{"formula": "amorphous In-Ga-Zn oxide (In:Ga:Zn = 10:1:1)", "case": "In atom (bonded to 6 O at 2.15 to 2.25 Å), defect-free, quenched sample 1", "xc": "r2SCAN with semicore states", "remark": "such values missed their lab check, which had only other elements; a learned potential made the glass", "indium-115 quadrupolar coupling C_Q [MHz]": 151}
{"formula": "amorphous In-Ga-Zn-O (In:Ga:Zn = 5:1:6)", "case": "In atom (with a share of the trapped electrons; neighbours O at 2.16, 2.23 and 2.25 Å; nearest metal Zn at 2.83 Å; 2.78 Å from the defect) at interstitial H (charge -1; as a hydroxyl; nearest metals Zn at 2.4 Å, Ga at 2.5 Å, Zn at 2.6 Å, In at 2.8 Å and In at 3.0 Å)", "xc": "LAK on r2SCAN geometries", "remark": "such values missed their lab check, which had only other elements; a learned potential made the glass; it may ionize in a larger cell; metals trap two of the electrons, and in HSE06 such forms are almost never as stable as charge +1", "indium-115 quadrupolar coupling C_Q [MHz]": -275, "η_Q": 0.71}
{"formula": "glassy InGaZnO4", "case": "In atom (bonded to 6 O; 3.87 Å from the defect) at interstitial H (charge -1; as a hydroxyl; nearest metals Zn at 2.3 Å, Ga at 2.3 Å, In at 2.6 Å, Ga at 2.7 Å and Ga at 3.2 Å)", "xc": "LAK on r2SCAN geometries", "remark": "such values missed their lab check, which had only other elements; a learned potential made the glass; it may ionize in a larger cell; metals trap two of the electrons, and in HSE06 such forms are almost never as stable as charge +1; includes a lasting rearrangement of the glass", "indium-115 quadrupolar coupling C_Q [MHz]": 214}
{"formula": "amorphous In-Ga-Zn oxide (In:Ga:Zn = 2:2:1)", "case": "In atom (bonded to 5 O at 2.04 to 2.19 Å), defect-free, quenched sample 7", "xc": "LAK on r2SCAN geometries", "remark": "such values missed their lab check, which had only other elements; a learned potential made the glass; the sign means little, as η is near 1", "indium-115 quadrupolar coupling C_Q [MHz]": -296}
{"formula": "amorphous In-Ga-Zn-O (In:Ga:Zn = 1:3:6)", "case": "In atom (bonded to 6 O at 2.02 to 2.37 Å), quenched sample no. 3, free of defects", "xc": "r2SCAN with semicore states", "remark": "such values missed their lab check, which had only other elements; a learned potential made the glass", "indium-115 quadrupolar coupling C_Q [MHz]": -311}
{"formula": "amorphous In-Ga-Zn-O (In:Ga:Zn = 2:1:3)", "case": "In atom (bonded to 5 O; to 6 O without the defect; 3.76 Å from the defect) at an O vacancy (charge 0; the missing O was bonded to 1 In, 1 Ga and 2 Zn; nearest metals Zn at 1.7 Å, In at 1.7 Å, Ga at 2.0 Å, Zn at 2.4 Å and Zn at 3.5 Å)", "xc": "r²SCAN", "remark": "such values missed their lab check, which had only other elements; a learned potential made the glass; it may ionize in a larger cell; includes a lasting rearrangement of the glass", "indium-115 quadrupolar coupling C_Q [MHz]": 145, "η_Q": 0.66}
{"formula": "amorphous In-Ga-Zn-O (In:Ga:Zn = 3:2:1)", "case": "In atom (bonded to 5 O; 3.75 Å from the defect) at interstitial H (charge -1; as a hydroxyl; nearest metals In at 2.6 Å, In at 2.7 Å, In at 2.9 Å, In at 2.9 Å and Ga at 3.2 Å)", "xc": "r²SCAN", "remark": "such values missed their lab check, which had only other elements; a learned potential made the glass; it may ionize in a larger cell; metals trap two of the electrons, and in HSE06 such forms are almost never as stable as charge +1", "indium-115 quadrupolar coupling C_Q [MHz]": -344, "η_Q": 0.50}
{"formula": "amorphous In-Zn oxide (In:Zn = 1:3)", "case": "In atom (bonded to 4 O and 1 H; to 5 O without the defect; 1.94 Å from the defect) at an O vacancy holding one H (charge -1; as H on metal; the missing O was bonded to 1 In and 3 Zn; nearest metals Zn at 1.9 Å, Zn at 2.0 Å, Zn at 2.1 Å, In at 2.1 Å and Zn at 3.0 Å)", "xc": "LAK on r2SCAN geometries", "remark": "such values missed their lab check, which had only other elements; a learned potential made the glass; it may ionize in a larger cell; metals trap two of the electrons, and in HSE06 such forms are almost never as stable as charge +1", "indium-115 quadrupolar coupling C_Q [MHz]": -132}
{"formula": "amorphous In-Ga oxide (In:Ga = 3:1)", "case": "In atom (bonded to 5 O at 2.02 to 2.30 Å), defect-free, quenched sample 4", "xc": "LAK on r2SCAN geometries", "remark": "such values missed their lab check, which had only other elements; a learned potential made the glass", "indium-115 quadrupolar coupling C_Q [MHz]": -257}
{"formula": "amorphous ternary oxide containing indium and zinc in a mole ratio of 1 to 5", "case": "In atom (bonded to 5 O at 2.09 to 2.22 Å), quenched sample no. 2, free of defects", "xc": "r2SCAN with semicore states", "remark": "such values missed their lab check, which had only other elements; a learned potential made the glass", "indium-115 quadrupolar coupling C_Q [MHz]": 140}
{"formula": "amorphous ternary oxide containing indium and gallium in a mole ratio of 2 to 1", "case": "In atom (bonded to 6 O; 3.85 Å from the defect) at an O vacancy holding one H (charge -1; as H on metal; the missing O was bonded to 3 In and 1 Ga; nearest metals In at 1.7 Å, Ga at 2.2 Å, In at 2.2 Å, Ga at 2.5 Å and Ga at 3.5 Å)", "xc": "LAK on r2SCAN geometries", "remark": "such values missed their lab check, which had only other elements; a learned potential made the glass; metals trap two of the electrons, and in HSE06 such forms are almost never as stable as charge +1", "indium-115 quadrupolar coupling C_Q [MHz]": 117}
{"formula": "amorphous In-Ga-Zn-O (In:Ga:Zn = 3:1:1)", "case": "In atom (bonded to 5 O at 2.02 to 2.55 Å), quenched sample no. 1, free of defects", "xc": "HSE06 on r2SCAN geometries", "remark": "such values missed their lab check, which had only other elements; a learned potential made the glass; the sign means little, as η is near 1", "indium-115 quadrupolar coupling C_Q [MHz]": -344}